Simulation summary

Q: What does PBEsol give for Ca2ZnO2Cl2 (I4/mmm) (at 10 GPa)?
A: The average volume per atom is 14.4 A^3/atom.

Q: What does WC give for N2 Nb1 V1 (Pmm2) ((001) in-plane biaxial strain of +2.25%)?
A: The theoretical VBM–CBM gap is 0.00 eV.